First-principles data

Task: estimate the BLYP result for orthorhombic MnFePtNi5 [#25].
Answer: net magnetic moment μ 1.18 Bohr magnetons per atom